Calculated properties

| Formula | Symmetry | System | Functional | Remark | Result |
|---|---|---|---|---|---|
| PbZnSSe | P3m1 | (11-20) surface, 7.9 Å film | HSE06 hybrid DFT | doubtful: the cells may differ in a second way, such as a distortion that only some of them made, so their differences needn't come from the stated change | theoretical smallest direct gap 2.310 eV |
| MgSiO3 (100) | C2/m | slab thickness = 12.6 Å | HSE06@PBE | - | electron affinity 2.78 eV |
| Bi3SbSeTe5 | Cm | - | PET-MAD-S 1.6 (machine-learned potential) | - | formation energy -0.27 eV per atom |
| LaIn3 | Pm-3m | - | rSCAN | - | density of states within about 0.4 eV of the Fermi level 0.459 states/eV per atom |
| MnNaO2 | P-1 | - | GGA-PBE | - | theoretical widest gap near the Fermi level 1.607 eV; theoretical gap between filled and empty levels 1.607 eV |
| GaAlFe2F10 | C2/m | - | GGA-PBE | - | volume 12.7 Å³ per atom |
| W2MoS3Se3 | Cm | sheet, 2 layers | PBE+D3(BJ) | doubtful | electron affinity 4.14 eV |
| NbVO4 | I4_1md | - | r2SCAN meta-GGA | - | magnetic moment 0.33 μB per atom |